Calculated properties

r2SCAN predicts that the (213̄0) facet of hexagonal In₃Zr₅C (P6₃/mcm, #193) has a surface energy σ of 1.6 J/m2.
r²SCAN+rVV10 gives the (101̄3) facet of trigonal AgTmTe₂ (P3̄m1, #164) a surface energy σ of 0.6 J/m2.
r2SCAN gives the (100) facet of cubic TiCu₃Te₄ (P4̄3m, #215) a surface energy σ of 0.4 J/m2.
r2SCAN gives the (0001) facet of rhombohedral Co₈TaZr₃ (R3m, #160) a surface energy σ of 2.4 J/m2.
r2SCAN predicts that the (102) facet of chalcopyrite silver gallium selenide has a surface energy σ of 0.4 J/m2.
r²SCAN+rVV10 predicts that the (011̄2) facet of trigonal BiAu₂Ca₃ (P3̄m1, #164) has a surface energy σ of 0.8 J/m2.
r2SCAN predicts that the (111) facet of cubic Ga₈SbP₇ (F4̄3m, #216) (remark: may be polar) has a surface energy σ of 1.2 J/m2.
r2SCAN gives the (112) facet of stannite ZnCu₂GeTe₄ a surface energy σ of 0.4 J/m2.
r²SCAN+U predicts that the (001) facet of tetragonal MnZn₃S₄ (I4̄2m, #121) has a surface energy σ of 0.8 J/m2.
r²SCAN+rVV10 gives the (110) surface of Si2BP (I-42d) a surface energy σ of 2.1 J/m2.
r2SCAN predicts that the (021) facet of orthorhombic Hf₃ScN₄ (Cmmm, #65) has a surface energy σ of 1.7 J/m2.
r2SCAN gives the (011) surface of Ca3Zr2O7 (Cmcm) (remark: perhaps lowered by a distortion) a surface energy σ of 1.1 J/m2.
r²SCAN+rVV10 gives the (001) surface of cotunnite-type CaH2 (Pnma) a surface energy σ of 0.8 J/m2.
r2SCAN predicts that the (010) facet of orthorhombic MoVHf (Imma, #74) has a surface energy σ of 2.7 J/m2.
r2SCAN gives the (102) facet of tetragonal cesium azide (I4/mcm, #140) a surface energy σ of 0.2 J/m2.
r²SCAN+rVV10 predicts that the (010) facet of orthorhombic Hf₃O₃N₂ (Cmcm, #63) has a surface energy σ of 1.5 J/m2.
Experimentally, MgO (NaCl structure, Fm-3m) has a surface energy of 1.2 J/m² ((100) face, cleavage). r2SCAN gives the (100) facet of CsCl-type magnesium oxide (remark: perhaps lowered by a distortion) a surface energy σ of 4.1 J/m2.
r2SCAN gives the (0001) surface of Mg4Zr3 (R-3m) a surface energy σ of 0.8 J/m2.
r2SCAN gives the (101̄0) facet of hexagonal Ir₃Re (P6₃/mmc, #194) a surface energy σ of 2.9 J/m2.
r²SCAN+rVV10 gives the (211) facet of tetragonal Bi₂GaIn (I4̄2d, #122) a surface energy σ of 0.5 J/m2.
r2SCAN predicts that the (11-23) surface of NiAs-type MnSb (P63/mmc) has a surface energy σ of 0.8 J/m2.
r2SCAN predicts that the (011) facet of monoclinic KVO₂(SO₄)·H₂O (P2₁/c, #14) has a surface energy σ of 0.3 J/m2.
r²SCAN+rVV10 predicts that the (112̄0) facet of rhombohedral Ga₃O₇As (R3m, #160) has a surface energy σ of 1.9 J/m2.
r²SCAN+rVV10 predicts that the (100) facet of orthorhombic HfGeTe₃ (Pnma, #62) has a surface energy σ of 0.2 J/m2.